Computed values

zircon-type LuVO4 (I41/amd), Cd substituting for Lu, 1 in 8; DFT (r2SCAN); substitution energy E_sub 9.4 eV
Fe5Si (P-3m1), (10-10) surface, 6.8 Å film; r²SCAN+SOC; calculated electronic band gap 0.0 eV